DFT results

r²SCAN+D3(BJ)-ATM run on Mg2Sc6O in Fm-3m, #225, (001)-plane biaxial strain: -3.6% finished: volume = 19.8 Å³/atom
r²SCAN+rVV10 run on Nb2Ru5Co in Pmmm, #47 finished: density of states within about 0.2 eV of the Fermi level = 1.050 states/eV per atom
PBEsol run on ordered In0.25Ga0.75N in R3m, #160, [0001]–[1-100] shear strain: +4.5% finished: mean electron effective mass = 0.09 m_e
PBEsol run on ZrRuCuAl in F-43m, #216 (remark: without LO-TO splitting) finished: highest zone-center phonon frequency = 272 cm-1
TASK run on YAgSe2 in C2/m, #12, cell parameters taken from YAgS2 finished: computed smallest direct gap = 2.402 eV
r2SCAN run on AgPtB in P-3m1, -3% uniaxial strain along [11-20] (remark: doubtful: the cells may differ in a second way, such as a distortion that only some of them made, so their differences needn't come from the stated change) finished: density of states within about 0.4 eV of the Fermi level = 0.347 states/eV per atom
r2SCAN run on CsLaSi2O6 in P4/mmm, #123, cell parameters taken from CsLaGe2O6 finished: mean distance to the nearest neighbour = 2.101 Å, mean distance from the Si site to its 6 nearest neighbours = 1.966 Å
MS1 run on montroydite (HgO) in Pnma, -2.4% uniaxial strain along [010] finished: onset of strong absorption (10 per μm) = 2.770 eV, reflectance at 589 nm = 22.45 %, refractive index at 589 nm = 2.769, extinction coefficient at 589 nm = 0.279, refractive index at 193 nm = 1.905, extinction coefficient at 193 nm = 1.100; vs experiment: unstrained HgO (yellow, Pnma): refractive index = 2.37
HSE06+D3 run on C2ZnN2 in I-42d, #122 finished: volume = 21.0 Å³/atom
HSE06 run on Li7In in P-1 finished: elastic Debye temperature = 282.5 K
r²SCAN+D3(BJ) run on C14N2H6SeS in P1, at 4.5 GPa finished: lattice constant a = 3.484 Å, lattice constant b = 5.483 Å, lattice constant c = 11.89 Å, density = 2.319 g/cm³, mean distance to the nearest neighbour = 1.250 Å, shortest distance from Se to its first shell of neighbours = 1.855 Å
r2SCAN run on Cd3Sn3Se5Te in C2/m, #12 finished: mean distance from the Cd site to its 6 nearest neighbours = 2.958 Å
r²SCAN+rVV10 run on AlB3N3Sb in P-6m2, #187, cell parameters taken from AlB3N3As finished: mean distance to the nearest neighbour = 1.821 Å, mean distance from the Sb site to its 3 nearest neighbours = 1.821 Å
PET-OMat-S (machine-learned potential) run on Cd2HgBeTe4 in Cm, #8 finished: bulk modulus = 38 GPa
PBEsol run on AuRhO2 in R-3m, #166 finished: volume = 12.4 Å³/atom
PBEsol run on Pd2PTe3 in P-3m1, #164 finished: density of states within about 0.4 eV of the Fermi level = 0.414 states/eV per atom